At the DFT-r2SCAN level, orthorhombic Mg$_{7}$Pd$_{2}$In$_{2}$ (space group Immm) shows a width of the photon-energy range with hyperbolic dispersion of 0.00 eV and an average interband ε₂ between 800 and 2500 nm of 36.
At the r2SCAN+rVV10 shifted to the HSE06 gap level, triclinic MoSeS$_{3}$Cl (space group P$\bar{1}$) shows a calculated blueshift of the absorption onset from the bandgap of 0.32 eV, a direct-transition absorption onset at α = 10 × 10⁴ cm⁻¹ of 2.85 eV, a direct optical absorption coefficient α at λ = 589 nm of 0.00 per μm and a η$_{max}$ of an ideal 0.5 μm thick solar cell (direct transitions only) of 10.7 %.
According to DFT-r2SCAN, monoclinic LaFeC$_{2}$ (space group Cc) has a La 5d orbital occupancy per atom of 2.0, a La 5d-band center vs. E$_{F}$ (occupied states) of -3.39 eV, a La 4f orbital occupancy per atom of 0.2, a La 4f-band center vs. E$_{F}$ (occupied states) of -2.15 eV, a Fe 3d orbital occupancy per atom of 6.6 and a Fe 3d-band center vs. E$_{F}$ (occupied states) of -2.26 eV.
According to r2SCAN+rVV10, monoclinic Tl$_{2}$Cu$_{2}$MnTe$_{4}$ (space group C2/m) has an electric field gradient (EFG) V$_{zz}$ at manganese nuclei of 1.98 ×10²¹ V/m², an EFG asymmetry (Mn) of 0.06, a size of the Mn NMR quadrupolar coupling C$_{Q}$ of 15.8 MHz and a position of the highest-frequency peak in the manganese NQR spectrum of 4.74 MHz.
At the r2SCAN+rVV10 level, Na4Ac3PuS8 (space group R-3m) shows an average Bader volume of Na of 9.8 Å³, an average Bader volume of Ac of 24.4 Å³, an average Bader volume of Pu of 21.2 Å³ and an average Bader volume of S of 35.5 Å³.
At the DFT-r2SCAN level, orthorhombic Mo$_{3}$PtB$_{3}$ (space group Cmcm) shows a V/N of 11.2 Å3/atom.
According to DFT-r2SCAN, orthorhombic Ca$_{2}$AgAu (space group Amm2) has a G-modulus of 17.7 GPa, an elastic modulus (E) of 47.0 GPa, a Poisson's ratio σ of 0.33, a theoretical density of 6.17 g/cm^3, a bulk modulus of 44.7 GPa and a universal anisotropy index (5G_V/G$_{R}$ + K$_{V}$/K$_{R}$ − 6) of 0.57.
According to DFT-r2SCAN, trigonal AgNi$_{2}$Te$_{3}$ (space group P$\bar{3}$m1) has an electric field gradient (EFG) V$_{zz}$ at silver nuclei of -2.40 ×10²¹ V/m², an EFG asymmetry (Ag) of 0.00, an electric field gradient (EFG) V$_{zz}$ at tellurium nuclei of 14.3 ×10²¹ V/m² and an EFG asymmetry (Te) of 0.82.
According to r2SCAN+rVV10, tetragonal SrMnC (space group P4/nmm) (remark: metallic, and in good metals electrons carry most of the heat) has a B/G of 1.96, a v$_{l}$ of 4.97 km s⁻¹, a shear-wave speed c$_{s}$ of 2.74 km s⁻¹, a Debye-averaged speed of sound of 3.05 km s⁻¹, a characteristic Debye temperature Θ of 345 K and a minimum lattice thermal conductivity κ$_{min}$ of 0.84 W/m-K.
At the r2SCAN+U+rVV10 level, orthorhombic K$_{2}$Cu$_{2}$Cl$_{5}$ (space group Ima2) shows a partial DOS of Cu 3d states at E$_{F}$ per eV and Cu atom of 0.76 and a partial DOS of Cl 3p states at E$_{F}$ per eV and Cl atom of 0.19.
According to DFT-r2SCAN, Ca3Ag4Sn2 (space group C2/m) has a Drude plasma frequency of 3.81 eV, an rms band velocity at the Fermi level of 4.97 ×10⁵ m/s, a bulk resistivity × electron mean free path of 18.3 ×10⁻¹⁶ Ω m², a smallest intraband plasma frequency of 2.91 eV, a maximum plasma frequency of 4.56 eV and a best-axis ρλ of 12.9 ×10⁻¹⁶ Ω m².
According to r2SCAN+rVV10, cubic K$_{2}$YbCuCl$_{6}$ (space group Fm$\bar{3}$m) has an unsigned on-site spin magnetic moment (Yb, w/ SOC) of 0.53 μ_B, an unsigned on-site spin magnetic moment (Cu, w/ SOC) of 0.26 μ_B and a net spin magnetic moment including spin–orbit interaction of 0.89 μB per formula unit.